DFT results

Q: What does GFN1-xTB (tight binding) give for PtS in P42/mmc (+1.5% biaxial strain parallel to (001), zero out-of-plane strain) (remark: doubtful: it relaxed to a cell whose proportions differ from the given one's by over 8%)?
A: The total energy per atom referenced to zero strain is 6.019 meV atom⁻¹ and the mean biaxial stress (tension positive) is 3.337 GPa.

Task: estimate the GGA-PBEsol result for ordered NaCl0.5Br0.5 in R-3m.
Answer: average volume per atom 24.1 Å³ per atom

Task: estimate the GGA-PBE result for antiperovskite Mn3PdN (FM spin arrangement) (remark: doubtful).
Answer: enthalpy of formation -0.18 eV atom⁻¹

Q: What does HSE06@PBE give for PbSiC2 in P63mc?
A: The computed VBM–CBM gap is 1.49 eV.

Q: What does GGA-PBE give for MgHg3S2Te2 in P3m1?
A: The average volume per atom is 30.7 Å³ per atom.

Q: What does TPSS give for Lu2O3 in R-3c (remark: doubtful: the result may have an error that comes from the set-up or the analysis)?
A: The conduction-band effective mass is 0.38 m_e.

Task: estimate the GGA-PBE result for alpha-Zr in P63/mmc.
Answer: density 6.471 g/cm^3, average nearest-neighbour interatomic distance 3.189 angstrom, unit-cell parameter a 3.233 angstrom, unit cell dimension c 5.172 angstrom and average distance from the Zr site to its 12 nearest neighbors 3.211 angstrom
As measured, it has a density of 6.51 g/cm³ (hexagonal, 298 K) and a = 3.22 Å.

Q: What does r²SCAN+rVV10 give for ordered Na1.5Li0.5O in Pn-3m (remark: doubtful: it includes the strain energy of another functional's geometry)?
A: The enthalpy of formation is -1.49 eV atom⁻¹.

Task: estimate the MACE-MPA-0 (machine-learned potential) result for SrCaHfTaO6 in I-4.
Answer: enthalpy of formation -3.24 eV atom⁻¹

Task: estimate the GLLB-SC result for MgPb3Se2Te2 in P3m1.
Answer: directionally averaged hole effective mass (harmonic mean) 1.008 m_e

Q: What does PBE+D3(BJ) give for CuMg4As3 in P-6m2 (pressurized to 4 GPa)?
A: The DOS within ~0.2 eV of E_F is 0.242 states/eV per atom.

Task: estimate the PET-OMat-S (machine-learned potential) result for Ni2InBi in Pmn21 (+2.4% uniaxial strain parallel to [010]).
Answer: total energy per atom referenced to zero strain 1.591 meV atom⁻¹ and longitudinal stress in uniaxial tension (+) or compression (−) 1.102 GPa

Task: estimate the PET-OMat-S (machine-learned potential) result for PtPdFe2 in Pmmm.
Answer: average volume per atom 13.9 Å³ per atom

Q: What does GGA-PBE give for ordered CoGe1.75Si0.25 in C2 (-0.75% uniaxial strain parallel to [100])?
A: The unit-cell parameter a is 10.76 angstrom, the unit-cell edge length b is 5.651 angstrom, the unit cell dimension c is 5.650 angstrom, the density is 7.466 g/cm^3, the average nearest-neighbour interatomic distance is 2.438 angstrom and the d_min(Si–first shell) is 2.413 angstrom.

Q: What does GGA-PBE give for WTiV2O8 in Pm (+1.8% shear strain between [010] and [001])?
A: The net magnetic moment μ is 0.27 μB per atom.

Q: What does GGA-PBE give for RuV2NbO8 in Cm (+2.25% uniaxial strain along [001])?
A: The net magnetic moment μ is 0.09 μB per atom.

Q: What does PET-OMat-S (machine-learned potential) give for D022 Mn3Ga?
A: The average volume per atom is 12.4 Å³ per atom.

Q: What does GGA-PBEsol give for Fe5Co4Pd in P4/mmm (+0.5% biaxial strain in the (001) plane)?
A: The computed VBM–CBM gap is 0.00 eV.

Q: What does r²SCAN give for AlGa2P3 in P3m1 (cell parameters taken from AlGa2As3)?
A: The VRH shear modulus G is 49.14 GPa, the VRH-averaged elastic modulus E is 111.9 GPa, the C11 is 122.4 GPa, the C12 is 19.45 GPa and the C13 is 12.48 GPa.

Q: What does SCAN give for hexagonal diamond Si in P63/mmc?
A: The VRH shear modulus G is 68.05 GPa, the VRH-averaged elastic modulus E is 166.3 GPa, the energy relative to the diamond cubic phase is 11.47 meV atom⁻¹, the Poisson's ratio (Voigt–Reuss–Hill average) is 0.222 and the Vickers hardness predicted by an empirical model is 10.28 GPa.
Measurements on Si (Fd-3m) find a shear modulus of 64 GPa (300 K) and a Poisson's ratio of 0.23 (polycrystal). Measurements on Si (cubic, Fd-3m) find a Knoop hardness of 1150 kgf/mm², or 11.28 GPa (298 K). Measurements on Si (diamond, Fd-3m) find a Young's modulus of 169 GPa (298 K, in the (111) plane).

Q: What does DFT-LDA give for a two-dimensional crystal of Ba2SnGeS4?
A: The computed smallest direct gap is 0.558 eV.

Q: What does GGA-PBEsol give for ZnS2O5 in Pbcn?
A: The enthalpy of formation is -1.21 eV atom⁻¹.

Task: estimate the PBE0@PBE result for Li2TaNbSe6 in R3.
Answer: computed smallest direct gap 1.652 eV

Task: estimate the GGA-PBEsol result for Ta3Nb4VN8 in Cm (-1.2% biaxial strain in the (001) plane).
Answer: average volume per atom 10.2 Å³ per atom